polar orthorhombic (Pca21) HfO2 with Sr on 6.25% of the cation sites and Ta on 12.5% of the cation sites, stress-free, one quasi-random Hf26Ta4Sr2O64 cell, uniform polarization reversal through the tetragonal structure by HSE06 on r2SCAN+rVV10 geometries (remark: not checked against measurements) -> ferroelectric switching barrier 58.2 meV per formula unit
polar orthorhombic (Pca21) HfO2 with La on 3.12% of the cation sites and P on 3.12% of the cation sites, stress-free, one quasi-random Hf30LaPO64 cell, uniform polarization reversal with oxygen crossing the cation planes, through Pbcm by GGA-PBEsol (remark: not checked against measurements) -> ferroelectric switching barrier 166.6 meV per formula unit, relative energy of the reversed state (initial state = 0, dopants not redistributed) 6.1 meV per formula unit, half the switched polarization along c 73.3 μC/cm²
wz-Al0.75Sc0.25N:Mg,Si with 4.17% Mg and 4.17% Si as percentages of all cation sites, zero pressure, single Al32Sc12Si2Mg2N48 SQS realization, lowest switching path found with all atoms free to move independently, 48 f.u. by r2SCAN+rVV10 (remark: not checked against measurements) -> ferroelectric switching barrier 77.1 meV per formula unit
Pca2₁ ZrO2 with 6.25% Sr on cation sites, compensated by vacancies on 3.12% of O sites, (001) film with εxx = εyy = -2% in the film plane, one Zr30Sr2O62 SQS supercell, homogeneous reversal via space group Pbcm, O atoms traversing the cation planes by DFT-LDA (remark: not checked against measurements) -> ferroelectric switching barrier 104.9 meV per formula unit, relative energy of the reversed state (initial state = 0, dopants not redistributed) 0.0 meV per formula unit, half the switched polarization along c 62.4 μC/cm²
Sc-doped, O-deficient Pca2_1 ZrO2 with Sc on 6.25% of cation sites and O vacancies on 1.56% (charge-compensating) plus 3.12% (uncompensated) of the O sites, σ = 0, Zr30Sc2O61 SQS (one configuration), homogeneous P reversal through P4_2/nmc by DFT-LDA (remark: not checked against measurements; probably an upper bound) -> ferroelectric switching barrier 28.2 meV per formula unit
wurtzite Al0.67Sc0.33N with Si on 8.33% of the cation sites and C on 8.33% of the anion sites, zero stress, single Al28Sc16Si4C4N44 SQS, homogeneous polarization switching via the nonpolar h-BN-like phase by r²SCAN (remark: not checked against measurements) -> ferroelectric switching barrier 156.1 meV per formula unit, relative energy of the reversed state (initial state = 0, dopants not redistributed) 46.8 meV per formula unit, half the switched polarization along c 110.7 μC/cm²
wz-AlN:Ca,Sn with 4.17% Ca and 4.17% Sn as percentages of all cation sites, zero stress, single Al44Ca2Sn2N48 SQS, homogeneous polarization switching via the nonpolar h-BN-like phase by DFT-LDA (remark: not checked against measurements) -> ferroelectric switching barrier 200.6 meV per formula unit, relative energy of the reversed state (initial state = 0, dopants not redistributed) 3.9 meV per formula unit, half the switched polarization along c 132.0 μC/cm²
Pca2₁ Hf0.5Zr0.5O2 with 3.12% Ba on cation sites, compensated by vacancies on 1.56% of O sites, (001) epitaxial film, +2% biaxial strain, alloy modeled by one Zr16Hf15BaO63 SQS, polarization reversal of 32 formula units along the lowest path found without constraints by r2SCAN+rVV10 (remark: not checked against measurements; the path passes a structure below both polar states; its saddle is one of uniform reversal) -> ferroelectric switching barrier 21.1 meV per formula unit
polar orthorhombic (Pca21) Hf0.5Zr0.5O2 with Y on 6.25% of the cation sites and H on 3.12% of the anion sites, stress-free, one quasi-random Hf15Zr15Y2O62H2 cell, lowest unconstrained path found for polarization reversal in 32 formula units by r²SCAN (remark: not checked against measurements) -> ferroelectric switching barrier 50.4 meV per formula unit
polar orthorhombic (Pca21) HfO2 with Ca on 6.25% of the cation sites and compensating vacancies on 3.12% of the O sites, (111) film at -2% biaxial strain, one quasi-random Hf30Ca2O62 cell, uniform polarization reversal with oxygen crossing the cation planes, through Pbcm by r2SCAN+rVV10 (remark: not checked against measurements) -> ferroelectric switching barrier 140.1 meV per formula unit, relative energy of the reversed state (initial state = 0, dopants not redistributed) 0.9 meV per formula unit, half the switched polarization along c 63.6 μC/cm², out-of-plane component of the spontaneous polarization (Ps) 37.8 μC/cm²
Pca2₁ HfO2 with 6.25% In on cation sites, compensated by vacancies on 1.56% of O sites, (001) film, 0% biaxial strain, Hf30In2O63 SQS cell, homogeneous polarization switching via the tetragonal phase by HSE06 on r2SCAN+rVV10 geometries (remark: not checked against measurements) -> ferroelectric switching barrier 65.3 meV per formula unit
Pca2₁ ZrO2 with 6.25% Ba on cation sites, compensated by vacancies on 3.12% of O sites, (001) film with εxx = εyy = 0% in the film plane, one Zr30Ba2O62 SQS supercell, homogeneous reversal via space group Pbcm, O atoms traversing the cation planes by DFT-LDA (remark: not checked against measurements) -> ferroelectric switching barrier 116.7 meV per formula unit, relative energy of the reversed state (initial state = 0, dopants not redistributed) 0.1 meV per formula unit, half the switched polarization along c 59.8 μC/cm²
wz-AlN:Ca,Si with 16.7% Ca and 16.7% Si as percentages of all cation sites, (0001)-oriented film at -3% epitaxial strain, biaxial, one Al32Ca8Si8N48 special quasirandom structure, uniform switching through the hexagonal layered (h-BN-type) phase by HSE06 on r2SCAN+rVV10 geometries (remark: not checked against measurements) -> ferroelectric switching barrier 606.5 meV per formula unit
wurtzite GaN with Be on 8.33% of the cation sites and Ti on 8.33% of the cation sites, stress-free, one quasi-random Ga40Be4Ti4N48 cell, uniform polarization reversal through the layered hexagonal structure by HSE06 on r2SCAN+rVV10 geometries (remark: not checked against measurements) -> ferroelectric switching barrier 373.7 meV per formula unit
polar o-ZrO2 co-doped with cation-site Al (3.12%) and anion-site Cl (1.56%), σ = 0, Zr31AlO63Cl SQS (one configuration), homogeneous P reversal through Pbcm, O anions traversing the metal planes by r2SCAN+rVV10 (remark: not checked against measurements) -> ferroelectric switching barrier 125.2 meV per formula unit, relative energy of the reversed state (initial state = 0, dopants not redistributed) 0.1 meV per formula unit, half the switched polarization along c 69.6 μC/cm²
wurtzite GaN with Li on 12.5% of the cation sites and Hf on 25% of the cation sites, stress-free, one quasi-random Ga30Hf12Li6N48 cell, uniform polarization reversal through the layered hexagonal structure by GGA-PBEsol (remark: not checked against measurements) -> ferroelectric switching barrier 132.1 meV per formula unit, relative energy of the reversed state (initial state = 0, dopants not redistributed) -2.6 meV per formula unit, half the switched polarization along c 110.4 μC/cm²